tetragonal Sr2NbO4 [I4/mmm, No. 139] (under uniaxial strain of +1% in the [110] direction) was studied in HSEsol (remark: without LO-TO splitting), where its top optical phonon equals 635 cm⁻¹.